Relaxed structures from a DFT study of these cases:
- P on Si's site with added H near the interface of HfO2/SiO2 on Si(001)
- P on Si's site near the interface of HfO2/SiO2 on Si(001)

They can include metastable forms and reference structures, such as a clean host or a free molecule. Learned potentials proposed many of the starting structures, and made any amorphous part.

A periodic cell (H4Hf33O130PSi121, charge +1), relaxed in HSE06:
289
Lattice="10.8885 0 0 0 10.8885 0 1.0762 -0.3654 37.9438" pbc="T T T"
O 2.86 2.721 0.194
O 8.322 8.115 0.246
Si 4.04 3.842 0.291
Si 9.469 9.262 0.264
Si 1.597 1.724 0.425
Si 2.006 7.05 0.368
Si 4.105 9.396 0.431
Si 7.206 6.968 0.5
Si 7.513 1.794 0.573
Si 9.18 3.573 0.623
Si 0.243 8.14 1.546
Si 2.83 0.056 1.632
Si 8.49 0.015 1.712
Si 5.678 2.771 1.665
Si 3.031 5.46 1.71
Si 5.636 8.192 1.743
Si 8.311 5.382 1.81
Si 0.102 2.758 1.859
Si 4.274 1.376 2.995
Si 9.789 6.792 3.01
Si 1.526 9.528 2.997
Si 7.037 9.57 3.041
Si 1.565 4.158 3.062
Si 4.343 6.799 3.119
Si 9.784 1.289 3.192
Si 6.929 4.096 3.16
Si 5.637 0.013 4.389
Si 2.923 2.747 4.381
Si 8.352 2.7 4.434
Si 0.226 5.48 4.445
Si 2.913 8.185 4.371
Si 8.397 8.168 4.372
Si 5.643 5.464 4.522
Si 0.256 10.832 4.489
Si 1.603 1.371 5.779
Si 6.983 1.359 5.775
Si 4.265 4.086 5.804
Si 9.735 4.085 5.765
Si 7.052 6.818 5.803
Si 1.576 6.859 5.781
Si 4.268 9.533 5.761
Si 9.732 9.497 5.789
Si 2.951 0.022 7.149
Si 8.355 -0.011 7.101
Si 0.216 2.728 7.118
Si 5.636 2.72 7.129
Si 2.913 5.476 7.137
Si 5.656 8.184 7.137
Si 8.4 5.445 7.153
Si 11.086 8.155 7.154
Si 4.313 1.377 8.516
Si 9.713 1.357 8.467
Si 1.56 4.113 8.5
Si 6.991 4.086 8.471
P 4.292 6.807 8.478
Si 9.743 6.803 8.529
Si 1.575 9.521 8.47
Si 7.024 9.541 8.514
Si 11.06 -0.031 9.817
Si 8.338 2.709 9.842
Si 2.95 2.774 9.828
Si 5.638 5.454 9.842
Si 2.96 8.169 9.838
Si 5.694 0.031 9.86
Si 11.087 5.435 9.877
Si 8.374 8.175 9.869
Si 1.554 1.373 11.06
Si 9.676 4.076 11.187
Si 1.591 6.798 11.198
Si 6.977 6.832 11.204
Si 4.372 9.524 11.181
Si 7.028 1.359 11.278
Si 4.294 4.111 11.255
Si 9.708 9.538 11.255
Si 2.956 0.067 12.373
Si 11.054 2.647 12.421
Si 8.317 5.449 12.55
Si 5.674 2.736 12.632
Si 2.963 5.517 12.604
Si 5.68 8.181 12.631
Si 11.117 8.172 12.55
Si 8.329 -0.042 12.683
Si 1.522 4.038 13.692
Si 1.666 9.599 13.729
Si 4.269 1.307 13.893
Si 9.78 1.319 13.916
Si 9.721 6.813 13.891
Si 7 4.118 14.015
Si 4.253 6.922 14.044
Si 7.006 9.48 14.144
Si 2.618 2.515 15.046
Si 10.92 5.181 15.04
Si 0.553 0.176 15.146
Si 8.713 2.958 15.173
Si 3.28 8.781 15.207
Si 5.096 10.407 15.21
Si 5.85 5.765 15.307
Si 8.249 7.845 15.448
O 1.563 1.384 15.559
O 9.824 4.084 15.623
O 7.068 6.763 15.719
H 0.811 5.819 16.119
O 3.038 3.326 16.381
O 8.167 2.184 16.495
O 11.207 10.244 16.539
H 5.372 -0.036 16.604
O 5.117 5.419 16.71
O 2.499 8.669 16.666
O 8.922 8.092 16.923
Si 1.291 9.371 17.526
O 6.467 3.551 17.848
Si 2.576 3.389 17.937
Si 7.851 2.723 17.995
O 1.06 3.997 18.048
O 10.04 5.925 17.968
Si 5.311 4.647 18.114
Si 9.795 7.511 18.183
O 11.233 8.249 18.192
O 2.652 1.907 18.541
O 9.215 3.492 18.452
O 3.82 4.211 18.6
Si 10.494 4.506 18.634
O 1.967 10.276 18.675
O 7.443 1.52 18.96
O 5.946 5.558 19.284
Si 2.059 0.775 19.517
O 9.022 7.762 19.607
O 11.444 1.275 19.881
O 6.655 10.091 19.966
Si 7.522 0.559 20.248
O 10.704 4.739 20.2
O 9.119 0.276 20.423
Si 6.378 5.197 20.808
O 2.93 0.611 20.854
Si 10.379 1.044 21.05
O 7.817 4.54 21.079
Si 9.196 8.001 21.21
Hf 5.99 8.816 21.301
O 5.269 4.177 21.436
O 6.373 6.675 21.492
O 7.069 1.219 21.637
O 10.362 8.956 21.591
O 3.244 5.779 21.669
Hf 9.708 4.478 21.827
O 10.026 2.429 21.887
O 4.146 8.247 21.866
O 7.852 8.575 22.024
O 9.308 6.587 22.051
O 1.554 7.723 22.148
O 2.847 3.169 22.173
Si 3.88 4.391 22.199
O 11.025 0.291 22.33
Si 3.014 7.21 22.369
O 5.405 10.28 22.578
Hf 3.134 1.057 22.776
O 11.273 4.822 23.144
Hf 0.693 9.251 23.123
Hf 7.574 6.656 23.321
O 2.588 9.98 23.275
Hf 6.574 0.866 23.53
O 4.886 1.956 23.575
O 1.578 1.837 23.713
O 6.467 5.032 23.825
Hf 10.431 1.56 23.949
O 3.834 4.624 23.851
O 8.851 4.884 23.935
O 8.401 2.005 24
O 3.347 7.235 24.041
O 5.876 7.631 24.035
Hf 4.436 9.216 24.129
Hf 1.838 3.847 24.176
Hf 10.421 6.05 24.728
O 11.457 7.846 24.656
O 10.638 10.631 24.733
O 8.724 7.456 24.779
O 6.214 10.173 24.895
Hf 7.494 3.628 25.015
Hf 5.038 5.94 24.99
O 3.706 0.349 25.065
O 11 3.081 25.257
O 6.57 1.697 25.528
O 1.371 5.502 25.452
Hf 4.532 2.208 25.709
O 2.707 3.023 25.89
O 5.579 4.028 25.93
Hf 2.151 7.333 26.009
O 3.704 8.792 26.025
O 6.693 6.287 26.329
O 3.749 6.045 26.508
O 8.607 9.782 26.518
O 9.782 6.011 26.604
Hf 6.825 -0.23 26.756
Hf 8.298 7.596 26.781
Hf 10.525 10.446 26.788
O 1.455 0.79 26.862
O 7.98 3.769 26.912
O 1.277 9.137 26.872
Hf 3.016 10.487 26.912
O 9.927 1.473 27.046
Hf 0.932 2.728 27.159
O 4.686 0.915 27.349
O 6.508 8.838 27.566
Hf 6.506 4.934 27.898
O 9.972 7.945 28.02
O 1.933 6.912 28.065
O 7.255 1.154 28.184
O 10.381 3.929 28.206
O 2.238 3.798 28.322
Hf 8.867 2.513 28.381
O 4.905 3.693 28.47
Hf 3.373 5.484 28.491
O 8.022 6.187 28.547
Hf 9.954 5.874 28.743
O 5.212 6.413 28.847
O 2.77 9.727 28.873
O 10.62 10.341 28.869
Hf 0.829 8.525 28.974
Hf 5.59 1.894 29.203
O 0.919 1.882 29.368
O 7.293 3.479 29.414
Hf 5.769 8.349 29.394
O 5.397 10.495 29.649
O 3.727 1.52 29.908
O 11.059 6.952 30.115
Hf 2.354 2.985 30.205
O 9.26 1.878 30.27
O 2.892 5.121 30.379
O 7.376 8.23 30.386
Hf 3.602 10.377 30.524
Hf 10.889 0.498 30.582
O 9.541 4.649 30.775
O 4.417 8.496 30.905
O 0.91 9.371 30.883
O 5.857 2.496 31.253
Hf 7.926 3.249 31.399
O 1.942 0.858 31.614
O 1.071 3.698 31.674
Si 7.717 8.423 31.949
Si 10.589 4.503 31.983
O 3.518 3.404 32.065
O 7.079 4.926 32.108
Hf 11.164 7.873 32.134
O 9.177 7.863 32.208
O 9.885 0.105 32.283
O 2.406 7.226 32.266
O 7.469 9.966 32.336
Si 4.83 2.605 32.517
Hf 2.523 5.2 32.457
O 11.248 5.824 32.62
O 7.828 1.724 32.651
O 3.215 9.851 32.708
O 6.518 7.6 32.771
Si 8.419 0.26 32.932
O 4.245 1.134 32.9
Si 2.74 0.483 32.999
O 4.74 5.965 32.961
Hf 4.066 7.968 32.96
O 9.799 3.598 33.108
Si 6.388 5.952 33.107
O 5.428 3.309 33.863
O 11.193 8.709 33.942
O 1.924 0.787 34.325
O 2.444 5.22 34.426
O 7.194 5.85 34.527
O 8.278 0.076 34.559
Si 10 3.441 34.757
O 3.429 7.637 34.828
O 11.52 2.885 35.126
O 8.812 2.508 35.292
O 9.637 4.907 35.324
O 9.271 7.458 35.278
O 3.494 2.522 35.371
Si 5.116 2.784 35.383
Si 2.458 6.472 35.437
Si 10.765 8.134 35.37
O 6.214 1.573 35.534
Si 1.962 1.947 35.461
Si 8.49 6.058 35.488
Si 7.825 1.247 35.565
O 11.845 6.998 35.76
O 5.439 3.78 36.642
O 10.802 9.214 36.623
O 1.874 1.248 36.927
O 2.887 5.904 36.908
O 7.866 5.997 36.993
O 8.15 0.79 37.077
H 10.744 3.64 37.245
H 5.827 9.606 37.168
O 4.087 7.906 37.924

A periodic cell (H4Hf33O130PSi121, net moment 1 μB), relaxed in HSE06:
289
Lattice="10.8885 0 0 0 10.8885 0 1.0762 -0.3654 37.9438" pbc="T T T"
O 2.859 2.717 0.177
O 8.322 8.108 0.231
Si 4.037 3.838 0.308
Si 9.466 9.258 0.282
Si 1.598 1.722 0.441
Si 2.005 7.05 0.39
Si 7.206 6.966 0.517
Si 4.103 9.391 0.454
Si 7.51 1.791 0.597
Si 9.176 3.568 0.646
Si 0.239 8.139 1.567
Si 8.486 0.008 1.731
Si 2.828 0.054 1.651
Si 5.672 2.768 1.684
Si 3.029 5.456 1.728
Si 8.31 5.382 1.829
Si 5.635 8.187 1.762
Si 0.104 2.754 1.875
Si 4.27 1.375 3.02
Si 9.786 6.79 3.034
Si 1.522 9.528 3.017
Si 1.564 4.156 3.084
Si 4.341 6.795 3.139
Si 7.034 9.565 3.065
Si 9.783 1.284 3.209
Si 6.924 4.097 3.179
Si 5.633 0.009 4.409
Si 2.922 2.748 4.404
Si 8.349 2.698 4.445
Si 2.91 8.184 4.386
Si 8.393 8.165 4.396
Si 0.227 5.48 4.465
Si 5.64 5.462 4.542
Si 0.253 10.83 4.509
Si 1.601 1.37 5.797
Si 6.983 1.356 5.789
Si 4.265 4.086 5.828
Si 9.732 4.082 5.778
Si 7.047 6.814 5.826
Si 1.578 6.86 5.8
Si 4.262 9.528 5.78
Si 9.731 9.494 5.808
Si 8.355 -0.012 7.106
Si 0.212 2.727 7.123
Si 5.639 2.717 7.134
Si 2.915 5.479 7.146
Si 5.648 8.18 7.145
Si 2.946 0.019 7.156
Si 8.398 5.437 7.158
Si 11.087 8.156 7.162
Si 4.312 1.375 8.517
Si 9.71 1.358 8.472
Si 1.558 4.115 8.499
Si 6.999 4.075 8.476
P 4.288 6.809 8.489
Si 9.741 6.801 8.529
Si 1.566 9.527 8.478
Si 7.021 9.54 8.512
Si 11.051 -0.028 9.798
Si 8.341 2.706 9.828
Si 2.947 2.775 9.814
Si 5.646 5.438 9.813
Si 2.949 8.181 9.811
Si 5.693 0.028 9.85
Si 11.086 5.435 9.867
Si 8.371 8.175 9.855
Si 1.549 1.371 11.041
Si 4.298 4.111 11.233
Si 9.674 4.075 11.172
Si 1.592 6.805 11.179
Si 6.972 6.824 11.18
Si 4.367 9.519 11.164
Si 9.706 9.539 11.237
Si 7.029 1.359 11.262
Si 2.954 0.064 12.345
Si 11.053 2.645 12.396
Si 8.313 5.452 12.522
Si 11.116 8.173 12.527
Si 5.672 2.738 12.606
Si 2.964 5.516 12.576
Si 5.678 8.175 12.603
Si 8.329 -0.043 12.662
Si 1.521 4.037 13.667
Si 1.664 9.601 13.708
Si 4.265 1.308 13.865
Si 9.779 1.32 13.895
Si 9.717 6.813 13.866
Si 7 4.119 13.987
Si 4.253 6.919 14.022
Si 7.004 9.477 14.117
Si 2.617 2.515 15.02
Si 10.916 5.18 15.01
Si 0.555 0.182 15.121
Si 8.714 2.966 15.146
Si 3.28 8.782 15.18
Si 5.092 10.406 15.177
Si 5.854 5.764 15.28
Si 8.245 7.844 15.423
O 1.564 1.388 15.554
O 9.825 4.087 15.617
O 7.067 6.761 15.719
H 0.802 5.817 16.097
O 3.042 3.321 16.366
O 8.162 2.202 16.48
O 11.208 10.253 16.526
H 5.367 -0.041 16.575
O 5.134 5.402 16.695
O 2.503 8.673 16.652
O 8.918 8.091 16.911
Si 1.294 9.375 17.5
Si 2.58 3.39 17.915
O 6.467 3.54 17.889
Si 7.86 2.722 17.981
O 1.064 3.999 18.045
O 10.042 5.931 17.974
Si 5.313 4.646 18.101
Si 9.797 7.52 18.163
O 11.233 8.259 18.183
O 2.653 1.913 18.539
O 9.22 3.492 18.454
O 3.819 4.214 18.589
Si 10.499 4.507 18.619
O 1.963 10.275 18.665
O 7.478 1.506 18.948
O 5.935 5.566 19.281
Si 2.056 0.774 19.498
O 9.031 7.771 19.602
O 11.441 1.273 19.876
O 6.659 10.093 19.968
Si 7.528 0.561 20.243
O 10.707 4.733 20.193
O 9.119 0.265 20.452
O 2.923 0.614 20.846
Si 6.374 5.197 20.797
Si 10.386 1.041 21.05
O 7.815 4.545 21.081
Si 9.199 8 21.203
Hf 5.993 8.811 21.29
O 5.269 4.176 21.436
O 6.367 6.671 21.493
O 7.061 1.229 21.628
O 10.357 8.956 21.61
O 3.246 5.783 21.671
Hf 9.711 4.479 21.812
O 10.031 2.426 21.89
O 4.15 8.25 21.88
O 9.311 6.586 22.048
O 7.851 8.567 22.019
O 2.844 3.173 22.171
Si 3.881 4.392 22.197
O 1.556 7.725 22.153
O 11.044 0.294 22.33
Si 3.016 7.211 22.374
O 5.418 10.273 22.574
Hf 3.128 1.059 22.76
O 11.271 4.82 23.145
Hf 0.697 9.255 23.127
Hf 7.575 6.649 23.314
O 2.594 9.984 23.276
Hf 6.574 0.868 23.519
O 4.881 1.949 23.569
O 1.582 1.84 23.717
O 6.466 5.028 23.828
Hf 10.434 1.564 23.945
O 3.836 4.622 23.851
O 8.85 4.884 23.938
O 8.403 2.003 24
O 3.348 7.234 24.046
O 5.879 7.625 24.041
Hf 4.442 9.216 24.126
Hf 1.839 3.85 24.176
Hf 10.42 6.051 24.726
O 11.458 7.849 24.66
O 10.64 10.635 24.735
O 8.721 7.454 24.776
O 6.218 10.175 24.893
Hf 7.496 3.627 25.017
Hf 5.04 5.938 24.993
O 3.71 0.345 25.075
O 11.002 3.08 25.26
O 6.569 1.698 25.521
O 1.371 5.503 25.452
Hf 4.531 2.204 25.705
O 2.709 3.025 25.892
O 5.58 4.025 25.934
Hf 2.153 7.333 26.012
O 3.706 8.79 26.026
O 6.693 6.288 26.334
O 3.75 6.043 26.511
O 8.611 9.783 26.519
O 9.783 6.014 26.603
Hf 6.829 -0.227 26.753
Hf 8.301 7.595 26.779
Hf 10.53 10.447 26.791
O 1.459 0.79 26.865
O 7.981 3.77 26.913
O 1.281 9.138 26.876
Hf 3.021 10.486 26.916
O 9.931 1.473 27.052
Hf 0.936 2.727 27.163
O 4.69 0.92 27.352
O 6.506 8.846 27.568
Hf 6.508 4.936 27.901
O 9.974 7.947 28.021
O 1.937 6.914 28.068
O 7.257 1.158 28.182
O 10.383 3.931 28.206
O 2.24 3.8 28.325
Hf 8.87 2.515 28.386
O 4.907 3.7 28.478
Hf 3.377 5.485 28.498
O 8.025 6.189 28.548
Hf 9.957 5.876 28.747
O 5.215 6.418 28.85
O 2.775 9.729 28.881
O 10.623 10.342 28.872
Hf 0.831 8.526 28.98
Hf 5.593 1.896 29.208
O 0.92 1.885 29.37
O 7.297 3.481 29.417
Hf 5.769 8.355 29.398
O 5.402 10.505 29.657
O 3.728 1.525 29.907
O 11.062 6.952 30.116
Hf 2.355 2.988 30.211
O 9.264 1.88 30.272
O 2.892 5.122 30.382
O 7.376 8.233 30.389
Hf 3.606 10.383 30.533
Hf 10.891 0.499 30.587
O 9.545 4.652 30.775
O 4.42 8.503 30.909
O 0.905 9.371 30.888
O 5.857 2.502 31.255
Hf 7.929 3.252 31.407
O 1.942 0.859 31.615
O 1.071 3.699 31.678
Si 10.589 4.505 31.988
Si 7.719 8.421 31.953
O 3.519 3.405 32.068
O 7.079 4.929 32.111
Hf 11.166 7.877 32.149
O 9.178 7.859 32.202
O 9.885 0.108 32.285
O 2.408 7.227 32.268
O 7.474 9.964 32.341
Si 4.831 2.607 32.524
Hf 2.525 5.201 32.469
O 7.827 1.721 32.644
O 11.25 5.826 32.623
O 3.211 9.852 32.709
O 6.52 7.6 32.774
Si 8.421 0.261 32.941
O 4.246 1.13 32.888
Si 2.739 0.484 33.005
O 4.742 5.968 32.964
Hf 4.065 7.968 32.971
O 9.794 3.601 33.108
Si 6.389 5.952 33.117
O 5.428 3.307 33.869
O 11.183 8.715 33.947
O 1.922 0.788 34.327
O 2.45 5.225 34.43
O 7.193 5.85 34.533
O 8.277 0.08 34.564
Si 9.998 3.442 34.765
O 3.426 7.638 34.829
O 11.518 2.884 35.12
O 8.804 2.511 35.282
O 9.636 4.911 35.32
O 9.265 7.459 35.273
O 3.492 2.522 35.361
Si 5.115 2.784 35.397
Si 10.758 8.138 35.382
O 6.211 1.569 35.532
Si 1.961 1.946 35.472
Si 8.487 6.059 35.503
Si 2.456 6.474 35.452
Si 7.824 1.248 35.581
O 11.838 6.994 35.743
O 5.439 3.779 36.649
O 10.804 9.211 36.632
O 1.875 1.247 36.931
O 2.879 5.912 36.918
O 7.866 5.994 37.002
O 8.155 0.798 37.085
H 5.823 9.6 37.187
H 10.723 3.624 37.256
O 4.087 7.903 37.929

A periodic cell (H5Hf33O130PSi121), relaxed in r2SCAN:
290
Lattice="10.8885 0 0 0 10.8885 0 1.0762 -0.3654 37.9438" pbc="T T T"
O 2.867 2.747 0.131
O 8.325 8.126 0.184
Si 9.47 9.28 0.25
Si 4.047 3.872 0.273
Si 1.605 1.752 0.409
Si 2.009 7.065 0.368
Si 4.109 9.407 0.412
Si 7.213 6.98 0.484
Si 7.524 1.813 0.558
Si 9.196 3.595 0.597
Si 0.245 8.163 1.539
Si 2.838 0.075 1.613
Si 5.688 2.8 1.642
Si 8.498 0.033 1.703
Si 3.042 5.481 1.706
Si 5.642 8.206 1.726
Si 0.117 2.782 1.847
Si 8.324 5.4 1.793
Si 4.284 1.407 2.976
Si 9.794 6.81 3.006
Si 1.536 9.55 2.99
Si 7.044 9.581 3.029
Si 1.579 4.178 3.062
Si 4.351 6.822 3.118
Si 9.797 1.309 3.183
Si 6.942 4.117 3.153
Si 5.646 0.04 4.361
Si 8.362 2.715 4.434
Si 2.946 2.776 4.386
Si 0.24 5.505 4.44
Si 2.914 8.203 4.374
Si 8.4 8.182 4.376
Si 0.268 -0.033 4.489
Si 5.654 5.483 4.521
Si 4.275 9.578 5.737
Si 1.617 1.399 5.782
Si 6.991 1.362 5.768
Si 4.288 4.111 5.824
Si 9.751 4.106 5.759
Si 7.051 6.838 5.82
Si 1.591 6.862 5.795
Si 9.745 9.511 5.789
Si 8.371 0.003 7.104
Si 5.671 2.732 7.134
Si 0.232 2.755 7.129
Si 5.652 8.251 7.122
Si 2.963 0.05 7.155
Si 2.953 5.505 7.174
Si 8.419 5.453 7.158
Si 0.207 8.169 7.157
Si 4.327 1.405 8.529
Si 9.742 1.356 8.474
Si 7.077 4.041 8.477
Si 1.581 4.133 8.521
Si 9.745 6.823 8.539
P 4.268 6.943 8.453
Si 1.569 9.552 8.474
Si 7.038 9.56 8.521
H 4.481 4.47 8.65
Si 5.457 5.26 9.663
Si 11.048 -0.041 9.832
Si 2.95 8.229 9.836
Si 5.699 0.043 9.87
Si 8.388 2.689 9.858
Si 2.948 2.774 9.866
Si 11.09 5.448 9.886
Si 8.329 8.142 9.889
Si 1.55 1.361 11.076
Si 6.861 6.732 11.108
Si 9.687 4.082 11.207
Si 1.612 6.806 11.199
Si 4.374 9.539 11.2
Si 7.042 1.359 11.295
Si 4.303 4.054 11.334
Si 9.69 9.509 11.256
Si 2.955 0.065 12.404
Si 11.06 2.646 12.442
Si 8.274 5.455 12.518
Si 2.969 5.501 12.622
Si 5.686 8.147 12.603
Si 11.116 8.161 12.56
Si 8.332 -0.056 12.697
Si 5.686 2.703 12.691
Si 1.524 4.033 13.721
Si 1.661 9.589 13.756
Si 4.277 1.282 13.939
Si 9.78 1.314 13.933
Si 9.699 6.791 13.88
Si 7.013 4.115 14.034
Si 4.254 6.916 14.047
Si 6.993 9.459 14.143
Si 2.625 2.505 15.07
Si 10.911 5.179 15.054
Si 0.554 0.176 15.172
Si 8.724 2.961 15.192
Si 3.273 8.757 15.231
Si 5.091 10.373 15.247
Si 5.847 5.759 15.312
Si 8.242 7.832 15.445
O 1.565 1.382 15.616
O 9.839 4.076 15.689
O 7.064 6.751 15.769
H 0.798 5.848 16.124
O 3.061 3.321 16.407
O 8.171 2.181 16.519
H 5.375 -0.078 16.645
O 11.197 10.24 16.574
O 5.101 5.414 16.721
O 2.485 8.637 16.699
O 8.924 8.089 16.929
Si 1.282 9.354 17.546
O 6.473 3.56 17.885
Si 7.852 2.72 18.011
Si 2.587 3.381 17.954
O 10.024 5.91 17.986
O 1.064 3.979 18.068
Si 5.306 4.654 18.123
Si 9.782 7.502 18.186
O 11.22 8.241 18.236
O 9.22 3.469 18.504
O 2.674 1.897 18.567
O 3.821 4.211 18.638
Si 10.497 4.494 18.641
O 1.963 10.258 18.703
O 7.431 1.514 18.976
O 5.938 5.578 19.295
Si 2.065 0.763 19.527
O 8.995 7.745 19.617
O 11.451 1.284 19.891
O 6.659 10.081 19.985
O 10.725 4.746 20.212
Si 7.525 0.555 20.258
O 9.122 0.267 20.434
Si 6.383 5.195 20.807
O 2.929 0.591 20.877
Si 10.384 1.042 21.053
O 7.828 4.539 21.078
Si 9.194 7.999 21.212
Hf 5.994 8.809 21.315
O 5.282 4.161 21.44
O 6.378 6.668 21.509
O 10.367 8.958 21.573
O 7.075 1.218 21.653
O 3.252 5.765 21.665
Hf 9.718 4.475 21.822
O 10.027 2.427 21.898
O 4.142 8.241 21.883
O 7.857 8.579 22.047
O 9.319 6.589 22.07
O 2.848 3.152 22.171
Si 3.887 4.373 22.195
O 1.545 7.701 22.152
O 11.033 0.287 22.336
Si 3.01 7.192 22.371
O 5.388 10.287 22.579
Hf 3.145 1.042 22.789
O 11.289 4.823 23.143
Hf 0.686 9.241 23.119
Hf 7.582 6.646 23.327
O 2.577 9.964 23.289
Hf 6.575 0.859 23.539
O 4.9 1.969 23.585
O 1.585 1.821 23.733
O 6.468 5.019 23.82
O 3.838 4.609 23.853
O 8.857 4.875 23.948
Hf 10.43 1.549 23.956
O 8.405 1.993 24.007
O 3.343 7.216 24.047
O 5.878 7.626 24.036
Hf 4.434 9.202 24.125
Hf 1.842 3.836 24.172
Hf 10.427 6.041 24.732
O 11.457 7.838 24.659
O 10.631 10.612 24.734
O 8.726 7.462 24.784
O 6.215 10.156 24.894
Hf 7.501 3.618 25.011
Hf 5.038 5.935 24.983
O 3.712 0.346 25.056
O 10.996 3.082 25.258
O 6.578 1.682 25.548
O 1.376 5.489 25.465
Hf 4.539 2.21 25.719
O 2.713 3.019 25.899
O 5.585 4.022 25.931
Hf 2.152 7.326 26.008
O 3.712 8.781 26.029
O 6.696 6.284 26.324
O 3.756 6.033 26.507
O 8.599 9.779 26.521
O 9.786 6.005 26.607
Hf 6.816 -0.234 26.757
O 1.452 0.785 26.85
Hf 8.295 7.596 26.78
Hf 10.518 10.43 26.788
O 7.993 3.768 26.905
O 1.277 9.13 26.866
Hf 3.017 10.484 26.901
O 9.921 1.463 27.034
Hf 0.936 2.725 27.156
O 4.686 0.901 27.351
O 6.492 8.827 27.558
Hf 6.506 4.926 27.891
O 9.971 7.955 28.017
O 1.939 6.912 28.068
O 7.262 1.143 28.192
O 10.387 3.924 28.201
O 2.238 3.801 28.319
Hf 8.873 2.506 28.376
O 4.901 3.679 28.455
Hf 3.376 5.482 28.492
O 8.021 6.183 28.547
Hf 9.953 5.866 28.748
O 5.221 6.4 28.847
O 2.77 9.729 28.864
O 10.617 10.344 28.873
Hf 0.832 8.523 28.974
Hf 5.594 1.889 29.203
O 0.922 1.878 29.349
O 7.296 3.481 29.403
Hf 5.763 8.339 29.388
O 5.404 10.496 29.66
O 3.724 1.517 29.897
O 11.065 6.949 30.112
Hf 2.354 2.981 30.2
O 9.275 1.891 30.271
O 2.901 5.125 30.38
O 7.378 8.217 30.369
Hf 3.599 10.373 30.519
Hf 10.896 0.501 30.583
O 9.536 4.675 30.739
O 4.401 8.482 30.888
O 0.923 9.373 30.883
O 5.85 2.511 31.237
Hf 7.926 3.256 31.392
O 1.941 0.869 31.605
O 1.054 3.699 31.655
Si 7.709 8.416 31.938
Si 10.575 4.515 31.957
O 3.502 3.393 32.069
O 7.071 4.939 32.075
Hf 11.163 7.879 32.136
O 9.171 7.855 32.199
O 9.88 0.103 32.276
O 2.394 7.223 32.257
O 7.46 9.964 32.313
Si 4.83 2.608 32.511
Hf 2.513 5.196 32.46
O 7.808 1.719 32.628
O 11.234 5.826 32.62
O 3.206 9.848 32.698
O 6.5 7.601 32.756
Si 8.407 0.258 32.921
O 4.256 1.127 32.885
O 4.723 5.955 32.944
Si 2.743 0.486 32.993
Hf 4.054 7.964 32.956
O 9.759 3.603 33.063
Si 6.373 5.948 33.092
O 5.441 3.324 33.844
O 11.193 8.731 33.926
O 1.923 0.789 34.316
O 2.436 5.213 34.423
O 8.262 0.079 34.546
O 7.184 5.846 34.506
Si 9.981 3.451 34.723
O 3.412 7.632 34.814
O 11.506 2.895 35.066
O 9.253 7.478 35.239
O 8.785 2.525 35.255
O 3.485 2.552 35.326
O 9.639 4.926 35.276
Si 1.954 1.968 35.44
Si 5.112 2.809 35.372
Si 2.439 6.468 35.439
Si 10.751 8.15 35.357
O 6.197 1.581 35.523
Si 8.484 6.07 35.469
Si 7.811 1.255 35.557
O 11.819 6.993 35.728
O 5.442 3.821 36.611
O 10.805 9.236 36.597
O 1.864 1.283 36.907
O 2.869 5.907 36.906
O 7.868 5.998 36.971
O 8.16 0.796 37.058
H 5.83 9.613 37.143
H 10.757 3.655 37.212
O 4.093 7.914 37.882
